DFT results

- Al4SbPAs2 (Pm), -0.75% uniaxial strain along [001]: DFT-PBEsol lowest optical phonon at the zone centre (negative if imaginary) 52.41 cm⁻¹
- ordered Al0.75In0.25P (P-43m), +1% biaxial strain in the (001) plane, other dimensions held: PBE+D3 lowest optical phonon at the zone centre (negative if imaginary) 100.1 cm⁻¹
- ordered Na0.5Li0.5YS2 (Cm): SevenNet-l3i5 (machine-learned potential) lowest optical phonon at the zone centre (negative if imaginary) 91.54 cm⁻¹
- germanium selenide, nanosheet, on the lattice of SnSe: MACE-MPA-0 (machine-learned potential) lowest optical phonon at the zone centre (negative if imaginary) 55.26 cm⁻¹
- calcium magnesium silicide (Pnma), +2.4% uniaxial strain along [001], other dimensions held: PET-OMat-S+D3(BJ) (machine-learned potential) lowest optical phonon at the zone centre (negative if imaginary) 119.0 cm⁻¹
- ordered CdS0.75Se0.25 (Pmm2), -0.8% biaxial strain in the (001) plane: Stillinger-Weber (force field) lowest optical phonon at the zone centre (negative if imaginary) 86.28 cm⁻¹
- HfNb3 (P4/mmm): PET-OMat-S (machine-learned potential) lowest optical phonon at the zone centre (negative if imaginary) 86.28 cm⁻¹
- D022 niobium trialuminide (I4/mmm): DFT (LDA) lowest optical phonon at the zone centre (negative if imaginary) 174.4 cm⁻¹
- ordered In0.5Ga0.5S (P3m1): PBE+D3(BJ) lowest optical phonon at the zone centre (negative if imaginary) 22.92 cm⁻¹
- ordered CaHf0.5Zr0.5O3 (P4/mmm): DFT-PBEsol lowest optical phonon at the zone centre (negative if imaginary) -169.9 cm⁻¹, mean electronic relative permittivity 4.580, long-wavelength refractive index (mean over directions) 2.140, birefringence (extraordinary less ordinary index) -0.002
- ordered Cd0.5Zn0.5Se0.5Te0.5 (R3m), -3.6% biaxial strain in the (10-10) plane, other dimensions held: PET-OMat-S (machine-learned potential) lowest optical phonon at the zone centre (negative if imaginary) 30.18 cm⁻¹
- Pb2SnTiO6 (I4mm): DFT-PBEsol lowest optical phonon at the zone centre (negative if imaginary) -70.28 cm⁻¹, mean electronic relative permittivity 6.838, long-wavelength refractive index (mean over directions) 2.615, birefringence (extraordinary less ordinary index) -0.036